Simulation summary

## (1 0 0)-oriented Cu$_5$Ir surface (C2/m, #12), 18.8 Å film
PBEsol results
surface energy γ: 1.78 J m⁻²

## SnGe$_3$Si$_8$ (P1, #1), neutral O interstitial (O$_{i}$), 24-atom cell
HSE06@PBE results
theoretical maximum bandgap in the neighbourhood of the Fermi energy: 0.635 eV
theoretical ε(lowest unoccupied) − ε(highest occupied): 0.635 eV

## (11$\bar{2}$0)-oriented ZnMgO$_2$ surface (P3m1, #156), 8.2 Å film
PBEsol results
VBM depth below vacuum: 5.76 eV

## Sn$_2$HgAg$_5$ (Pm, #6), Cd at the Sn position (Cd$_{Sn}$) (site 1 of 2), 1 in 8
PBEsol results
electronic density of states near the Fermi level (within about 0.4 eV): 0.252 states/eV per atom

## (10$\bar{1}$1)-oriented Y$_2$TeO$_6$ surface (R$\bar{3}$, #148), 9.8 Å film
PBEsol results
EA: 3.13 eV

## WN (P63mc), (10-10) surface, 7.6 Å film
PBE results
WF: 4.34 eV
lab value: WN (phase not stated): work function = 5 eV (capacitor top electrode material)

## MoW$_2$NbSe$_8$ (Pmm2, #25)
rev-vdW-DF2 results
lattice parameter a: 3.342 Å
cell length b: 12.92 Å
lattice constant c: 5.788 Å

## ZrHf$_3$La$_4$O$_{14}$ (R$\bar{3}$m, #166)
MACE-MPA-0 (machine-learned potential) results
incompressibility: 170 GPa

## GaAl$_5$Te$_3$Se$_3$, two-dimensional crystal
rSCAN results
remark: doubtful
EA: 3.52 eV

## B20 AlPt, Cd at the Al position (Cd$_{Al}$), 1 in 16
PBEsol results
energy of substitution: 2.08 eV

## WMoGe2Si2 (Amm2), (010) surface, 7.0 Å film
PBE results
surface energy γ: 1.89 J m⁻²

## Ga$_4$TeSe$_3$ (P2/m, #10)
LDA results
electron effective mass m*: 0.11 m0

## HfZrVTiO8 (Pm)
PBEsol results
magnetic moment: 0.08 μB/atom

## (1 0 0)-oriented Zn$_5$Se$_4$Te surface (I$\bar{4}$m2, #119), 4.1 Å film
SevenNet-l3i5 (machine-learned potential) results
surface energy γ: 0.25 J m⁻²

## (1 0 1)-oriented CuO surface (P4$_2$/mmc, #131), 10.1 Å film
PBE results
surface energy γ: 0.80 J m⁻²

## Ru2Pt (R32), Cu substituting for Ru (next to 6 Pt and 6 Ru), 1 in 16
PBEsol results
electronic density of states near the Fermi level (within about 0.4 eV): 1.107 states/eV per atom

## Ba$_2$OTe (C2/m, #12), neutral O monovacancy (V$_{O}$), under +0.75% of biaxial strain in the (11-20) plane (on the ordered crystal's own axes), 36-atom cell, from the pure elements
PBE results
remark: doubtful
E$_f$: 4.94 eV

## (1 0 1)-oriented CoTa$_2$ surface (I4/mcm, #140), 3.9 Å film
r2SCAN results
remark: doubtful: it includes the strain energy of another functional's geometry
surface energy γ: 2.95 J m⁻²

## PbSiGe2 (P3m1), (11-20) surface, 4.1 Å film
PBEsol results
WF: 4.50 eV

## HfZrBa$_2$O$_6$ (P4/mmm, #123), neutral Ba monovacancy (V$_{Ba}$), 30-atom cell
PBEsol results
average outward displacement of the defect's nearest neighbors: 0.093 Å
displacement d$_{max}$ of the most displaced host atom: 0.121 Å

## WTeS (C2/m, #12), two-dimensional crystal, 2 layers
HSE06@PBE results
EA: 3.40 eV

## Co$_4$ZrCaSi$_4$ (C2/m, #12)
SevenNet-l3i5 (machine-learned potential) results
atomic volume: 14.2 Å3/atom

## Pb$_2$Sb$_3$AsO$_{12}$ (P312, #149)
LDA results
remark: doubtful: it includes the strain energy of another functional's geometry
ΔE$_f$: -1.73 eV per atom

## diamond cubic Si (Fd-3m)
PBE results
incompressibility: 89 GPa
lab value: bulk modulus = 97.7 GPa (diamond, 0 K)

## Al$_2$Ru$_4$TaTi (R$\bar{3}$m, #166)
PET-OMAD-S (machine-learned potential) results
elastic stiffness c44: 116.6 GPa
Poisson's ratio (Hill): 0.278
polycrystalline longitudinal elastic wave velocity v$_l$: 6.024 km s⁻¹
S-wave velocity of the polycrystalline material: 3.342 km s⁻¹
elastic-constant Debye temperature T$_D$: 460.0 K

## SiO$_2$ (I$\bar{4}$, #82)
PBE results
lattice parameter a: 8.844 Å
lattice constant c: 5.086 Å

## ZrHfLi$_4$O$_6$ (C2, #5)
PBE results
ΔE$_f$: -2.80 eV per atom

## β-InSe, two-dimensional crystal, 1 layer
LDA results
ΔE$_f$: -0.46 eV per atom

## (11$\bar{2}$0)-oriented MoTiN$_2$ surface (P$\bar{6}$m2, #187), 5.7 Å film
PBE results
remark: doubtful: it includes the strain energy of another functional's geometry
surface energy γ: 2.78 J m⁻²

## W$_4$Se$_7$Te (P3m1, #156), neutral Te interstitial (Te$_{i}$), 36-atom cell
PBE+D3(BJ) results
theoretical maximum bandgap in the neighbourhood of the Fermi energy: 0.460 eV
theoretical ε(lowest unoccupied) − ε(highest occupied): 0.460 eV

## Al$_2$GaScN$_4$ (Pm, #6), Cd at the Al position (Cd$_{Al}$) (site 2 of 2), 1 in 8
PBEsol results
lattice parameter a: 5.086 Å
cell length b: 3.259 Å
lattice constant c: 5.716 Å
avg. dopant–NN distance (4 neighbors): 2.220 Å
volumetric strain based on volume per atom: 2.392 %

## (0 0 1)-oriented rutile TiO$_2$ surface, 5.9 Å film
PBEsol results
EA: 4.13 eV
lab value: TiO2 (rutile, P42/mnm): electron affinity = 3.9 eV (approximate)